MoAs [P$\bar{6}$m2], -3% uniaxial strain along [0001] by rSCAN -> mean atomic volume 16 A^3/atom
Ni5Au [P4/mmm] by r2SCAN meta-GGA (remark: without LO-TO splitting) -> maximum zone-center phonon frequency (no LO-TO splitting) 277 cm^-1
AuVHf$_2$ [P4/mmm] by DFT (PBEsol) -> calculated band-gap energy 0.0 eV
radium tin fluoride (RaSnF₆) [R3̄], at 6 GPa by r2SCAN meta-GGA (remark: without LO-TO splitting) -> maximum zone-center phonon frequency (no LO-TO splitting) 590 cm^-1
V$_2$CSn MAX phase by DFT (PBEsol) -> lowest q = 0 optical phonon frequency ν$_{opt}$ (minus sign if imaginary) 76.02 cm^-1, ρ$_{ab}$ (phonon-limited, 300 K) 20.13 uOhm cm, phonon-limited electrical resistivity ρ$_c$ at 300 K 41.88 uOhm cm, λ$_{ep}$ 0.577, mean free path l$_e$ of conduction electrons at 300 K 4.608 nm
Zn$_3$HgSeTe$_3$ [Amm2] by r2SCAN meta-GGA -> hole effective mass (harmonic mean over directions) 0.171 m_0
TiNbZrN$_3$ [P$\bar{3}$m1] by SevenNet-l3i5 (machine-learned potential) -> mean atomic volume 11 A^3/atom
ilmenite-type PbCaO$_3$ [R$\bar{3}$] by r²SCAN+rVV10 -> mean atomic volume 14 A^3/atom